Computed values

single Cs adatom on substrate-free graphene with a Stone-Wales defect, where it lands / r²SCAN+rVV10 (remark: the atom heals the defect) / Bader charge on the Cs atom 0.90 e / shortest Cs–C interatomic distance 3.23 Å